ZnN₆ (C2, no. 5) was studied in PET-OMat-S (machine-learned potential), where its bulk modulus B equals 16 GPa.

Within PBEsol, a Bi substitutional on Mn (Bi_Mn) in Mg₅MnS₆ (C2/m, no. 12) (1 in 4) (remark: doubtful) is found to have a net spin magnetic moment per cell of 14 Bohr magnetons.

Within r²SCAN+D3(BJ), a neutral In vacancy (V_In) (site 1 of 3) in In₃GaAl₃P₇ (Cm, no. 8) (42-atom cell) (remark: doubtful) is found to have a calculated maximum gap around the Fermi energy of 0.857 eV.

Within HSE06, Ba₃Pd₇In₂(100) (C2/m, no. 12) (14.0 Å film) is found to have a calculated VBM–CBM gap of 0.00 eV.

Within rev-vdW-DF2, ZrSnPtSe₆ (Cm, no. 8) is found to have a calculated VBM–CBM gap of 0.49 eV.

Ba₂YO₃F (P4/nmm, no. 129) was studied in TM, where its electron effective mass equals 0.70 m0.

Within r²SCAN+SOC, Y6SiAs2Se3 (C2/m) is found to have a D(E) averaged from about 0.4 eV below to about 0.4 eV above EF of 0.275 states/eV per atom.

The (010) surface of In2AlSb3 (Imm2) (13.5 Å film) was studied in r2SCAN, where its ionization potential equals 4.81 eV.